Computed values

* Ga$_5$AlP$_2$As$_4$ (space group P3m1, trigonal), neutral vacant phosphorus site (site 1 of 2), 36-atom cell, from the pure elements: WC (remark: doubtful: it includes the strain energy of another functional's geometry) energy of formation 3.2 eV
* ScInGa2N4 (space group R-3m), neutral Sc vacancy, 32-atom cell, from the pure elements: PET-OMat-S+D3(BJ) (machine-learned potential) energy of formation 8.4 eV